Calculated properties

- BY in P21/m: DFT (PBEsol) volume 17.8 Å³ per atom
- AuCd-type MoPt, -1.6% equibiaxial strain in (010): MS-PBEl volume 14.6 Å³ per atom
- BCu2GaSeTe3 in P1: DFT (PBEsol) volume 22.6 Å³ per atom
- Ba2Bi2O2S3 in C2/m, -0.75% biaxial strain in the (100) plane: CHGNet 0.3.0 (machine-learned potential) volume 25.2 Å³ per atom
- PdRhTi4 in P4/mmm: AM05 volume 15.2 Å³ per atom
- Ga2AlBN4 in P3m1: r2SCAN meta-GGA volume 9.8 Å³ per atom
- Ga8SbP7 in F-43m: r2SCAN meta-GGA volume 21.2 Å³ per atom
- AgCu7 in Fm-3m: r2SCAN meta-GGA volume 12.2 Å³ per atom